First-principles data

Q: What does r²SCAN + transition-state theory give for an O vacancy holding one H in amorphous In-Ga-Zn oxide (In:Ga:Zn = 3:2:1) (mean over sites) (remark: a learned potential made the glass; not checked against measurements; in r2SCAN it would probably ionise first at some sites)?
A: The log10(k/s⁻¹) of the lowest-barrier metal-to-metal H hop at 100 °C, q = +1 is -7.7 and the log10(k/s⁻¹) of the lowest-barrier metal-to-metal H hop at 250 °C, q = +1 is -1.7.

Task: estimate the r²SCAN + transition-state theory result for interstitial F in amorphous In-Ga-Zn oxide (In:Ga:Zn = 10:1:1) (mean over sites) (remark: a learned potential made the glass; not checked against measurements; a lower hop is often missed; one hop doesn't show how mobile it is).
Answer: log10 ν for the lowest-barrier F move to another site, ν in s⁻¹, q = -1, at 100 °C -2.2, log10 ν for the lowest-barrier F move to another site, ν in s⁻¹, q = -1, at 250 °C 2.1 and log10 ν for the lowest-barrier F move to another site, ν in s⁻¹, q = -1, at 400 °C 4.5

Task: estimate the HISS + transition-state theory with r²SCAN prefactors result for oxygen vacancy in amorphous mixed In–Sn oxide, metal ratio In:Sn = 5:1 (mean over sites) (remark: a learned potential made the glass; not checked against measurements).
Answer: log10 k_hop(100 °C) in s⁻¹, minimum-E_m vacancy jump, vacancy charge +2 2.4, log10 k_hop(250 °C) in s⁻¹, minimum-E_m vacancy jump, vacancy charge +2 5.3 and log10 k_hop(400 °C) in s⁻¹, minimum-E_m vacancy jump, vacancy charge +2 7.0

Task: estimate the HSE06 (relaxed in HSE06) + transition-state theory with r²SCAN prefactors result for the N2 interstitial in amorphous In-Ga oxide with a cation ratio of In:Ga = 2:1 (mean over sites beside voids) (remark: a learned potential made the glass; not checked against measurements; a lower hop is often missed; one hop doesn't show how mobile it is).
Answer: log10(Γ/s⁻¹) for N2 site-to-site hopping via the lowest barrier, q = 0, T = 100 °C -16.9, log10(Γ/s⁻¹) for N2 site-to-site hopping via the lowest barrier, q = 0, T = 250 °C -8.5 and log10(Γ/s⁻¹) for N2 site-to-site hopping via the lowest barrier, q = 0, T = 400 °C -3.8

Task: estimate the DD-PBE0 + transition-state theory with r²SCAN prefactors result for oxygen interstitial defect in amorphous In-Ga-Zn oxide of metal composition In:Ga:Zn = 4:1:1 (mean over sites) (remark: a learned potential made the glass; not checked against measurements; it may sooner change its charge at most sites; a lower hop is often missed).
Answer: log₁₀(k/s⁻¹) for the lowest-barrier hop of the excess oxide ion, q = -2, 100 °C 0.3, log₁₀(k/s⁻¹) for the lowest-barrier hop of the excess oxide ion, q = -2, 250 °C 4.0 and log₁₀(k/s⁻¹) for the lowest-barrier hop of the excess oxide ion, q = -2, 400 °C 6.1

Task: estimate the DD-PBE0 + transition-state theory with r²SCAN prefactors result for oxygen vacancy in amorphous mixed In–Ga oxide, metal ratio In:Ga = 1:1 (mean over sites) (remark: a learned potential made the glass; not checked against measurements).
Answer: log10 k_hop(100 °C) in s⁻¹, minimum-E_m vacancy jump, vacancy charge +2 3.3

Q: What does DD-PBE0 + transition-state theory with r²SCAN prefactors give for an O vacancy holding one H in amorphous In-Sn-Zn oxide (In:Sn:Zn = 4:1:1) (mean over sites) (remark: a learned potential made the glass; not checked against measurements; in r2SCAN it would probably ionise first at some sites)?
A: The log10(k/s⁻¹) of the lowest-barrier metal-to-metal H hop at 100 °C, q = +1 is -6.9, the log10(k/s⁻¹) of the lowest-barrier metal-to-metal H hop at 250 °C, q = +1 is -1.2 and the log10(k/s⁻¹) of the lowest-barrier metal-to-metal H hop at 400 °C, q = +1 is 2.0.

Task: estimate the DD-PBE0 + transition-state theory with r²SCAN prefactors result for interstitial hydrogen in amorphous tin zinc oxide (Sn:Zn = 2:1) (mean over sites) (remark: a learned potential made the glass; not checked against measurements).
Answer: log10(k/s⁻¹) for the lowest-barrier proton transfer between O atoms at 100 °C, q = +1 5.6, log10(k/s⁻¹) for the lowest-barrier proton transfer between O atoms at 250 °C, q = +1 7.7 and log10(k/s⁻¹) for the lowest-barrier proton transfer between O atoms at 400 °C, q = +1 8.9